Simulation summary

## ZnSn(SO4)2 (space group R-3)
r²SCAN shifted to the HSE06 gap results
refractive index at 589 nm (across c): 1.89
refractive index at 589 nm (along c): 1.86